First-principles data

r2SCAN run on ordered Hf2.5Zr0.5Fe2 (P4/mmm) finished: formation energy = -0.1 eV per atom
r2SCAN run on In5Rh2Y (Immm) finished: nearest neighbours (Rh–In) = 2.68 Å, nearest neighbours (Y–Rh) = 3.20 Å
r2SCAN run on Ga6Au3La2 (P-62m) finished: absorption of a small sphere in water (400 to 700 nm) = 13 μm²/μm³, absorption of a small sphere in water (700 to 1350 nm) = 5.1 μm²/μm³
r2SCAN run on YZr2Pt9 (P4/mmm) finished: mean Bader basin volume (Y) = 12.2 Å³, mean Bader basin volume (Zr) = 11.4 Å³, mean Bader basin volume (Pt) = 18.2 Å³
r2SCAN+rVV10 run on NpCa2Tl3Se6 (C2/m) finished: magnetic moment = 0.0 μB per atom
r2SCAN+rVV10 run on C7H2Br2FN (P21/c) finished: hole mass (along b) = 3.1 m_e, hole mass (at 4° from c) = 3.9 m_e, hole mass (at 4° from the normal to the bc plane) = 5.4 m_e
r2SCAN+U shifted to the HSE06 gap run on Cr3LiO8 (C2/m) finished: refractive index at long wavelengths = 2.26, electronic permittivity = 5.13, refractive index at 589 nm = 2.40, birefringence at long wavelengths = 0.049, birefringence at 589 nm = 0.085, Abbe number = 11
r2SCAN run on Cu15Pd2Y2 (R-3m) finished: colour CIELAB (L*) = 81, colour CIELAB (a*) = 1, colour CIELAB (b*) = -1, colour CIELAB (C*) = 2
r2SCAN+U+rVV10 shifted to the HSE06 gap run on ZrFeBr7 (Pc) finished: refractive index at 589 nm (at 36° from c) = 2.05, refractive index at 589 nm (along b) = 2.15, refractive index at 589 nm (at 49° from a) = 2.15
r2SCAN run on URh2Tl2S6 (C2/m) finished: mean Bader basin volume (Tl) = 30.2 Å³, mean Bader basin volume (Rh) = 14.2 Å³, mean Bader basin volume (U) = 18.7 Å³, mean Bader basin volume (S) = 23.9 Å³
r2SCAN run on half-Heusler InLiSi finished: electron effective mass = 0.31 electron masses
r2SCAN run on La2YS3 (I4/mmm) finished: colour CIELAB (L*) = 72, colour CIELAB (a*) = 17, colour CIELAB (b*) = 36, colour CIELAB (C*) = 39